hcp Zr (11-23)[1-100] symmetric tilt grain boundary
functional: r²SCAN
remark: not checked against measurements; r2SCAN puts another bulk phase lower; a lower structure may exist; may depend on the cell's size; the boundary is a wide layer
work of separation to the crystal's plain, relaxed faces: 3.15 J/m²

(21-32) twin boundary in hcp Ti
functional: r²SCAN
remark: not checked against measurements; r2SCAN puts another bulk phase lower; may depend on the cell's size
work of separation to the crystal's plain, relaxed faces: 3.43 J/m²

the Σ3 (441)/(225)[1-10] asymmetric tilt grain boundary in rock-salt TiN
functional: r²SCAN
remark: not checked against measurements
work of separation to the crystal's plain, relaxed faces: 4.36 J/m²
work of cleaving the perfect crystal on the boundary's planes: 5.84 J/m²

the Σ11 (554)/(-1-18)[1-10] asymmetric tilt grain boundary in fcc Al
functional: r²SCAN
remark: not checked against measurements
work of separation to the crystal's plain, relaxed faces: 1.61 J/m²
work of cleaving the perfect crystal on the boundary's planes: 2.09 J/m²

the Σ9 (552)/(-1-12)[1-10] asymmetric tilt grain boundary in bcc Nb
functional: r²SCAN
remark: not checked against measurements
work of separation to the crystal's plain, relaxed faces: 3.74 J/m²
work of cleaving the perfect crystal on the boundary's planes: 4.97 J/m²

(22-43) twin interface in TaN (WC type)
functional: r²SCAN
remark: not checked against measurements
work of separation to the crystal's plain, relaxed faces: 3.59 J/m²
work of cleaving the perfect crystal on the boundary's planes: 6.94 J/m²

the Σ3 (111)[1-10] symmetric tilt grain boundary in rock-salt TiC
functional: r²SCAN
remark: not checked against measurements
work of separation to the crystal's plain, relaxed faces: 10.64 J/m²
work of cleaving the perfect crystal on the boundary's planes: 11.65 J/m²

Σ41 (443)[1-10] symmetric tilt grain boundary in diamond-cubic Si
functional: r²SCAN
remark: not checked against measurements
work of separation to the crystal's plain, relaxed faces: 2.74 J/m²
work of cleaving the perfect crystal on the boundary's planes: 3.22 J/m²

(21-32) twin interface in TiB2 (AlB2 type)
functional: r²SCAN
remark: not checked against measurements
work of separation to the crystal's plain, relaxed faces: 3.97 J/m²
work of cleaving the perfect crystal on the boundary's planes: 7.59 J/m²

Σ13 (510)[001] symmetric tilt grain boundary in diamond-cubic C
functional: r²SCAN
remark: not checked against measurements; a lower structure may exist
work of separation to the crystal's plain, relaxed faces: 6.83 J/m²